Simulation summary

## Cd2HgZn2Te5 (Cm)
MACE-MPA-0 (machine-learned potential) results
G$_H$: 15.12 GPa
aggregate Young's modulus Y (VRH): 40.02 GPa
Γ-point frequency of the computational cell's topmost phonon branch: 166.0 cm⁻¹
mixing enthalpy with respect to Imm2 Cd$_3$Zn$_2$Te$_5$ and Imm2 Hg$_3$Zn$_2$Te$_5$: 0.675 meV per atom
Poisson's ratio (Voigt–Reuss–Hill average): 0.324
polycrystalline P-wave velocity: 3.147 km s⁻¹

## L12 MnNi$_3$, point defect $\mathrm{Al_{Ni}}$, 16.7% Al
optB88-vdW results
DOS within ~0.4 eV of E$_F$: 0.640 states/eV per atom
electron spin polarization in an energy window around E$_F$: 2.81 %
total spin magnetic moment of the cell: 9.088 Bohr magnetons
maximum local spin moment: 3.313 Bohr magnetons